When Hg<sub>2</sub>Zn<sub>3</sub>S<sub>2</sub>Te<sub>3</sub> [R3m] (ε<sub>biax</sub> = +1% in the (10-10) plane) is calculated with PBEsol, the lowest optical phonon frequency at Γ (imaginary shown as negative) is 19.48 cm-1. We ran r2SCAN on Be3Hg2Se3Te2 [Cm] and found that its lowest optical phonon frequency at Γ (imaginary shown as negative) is 12.15 cm-1.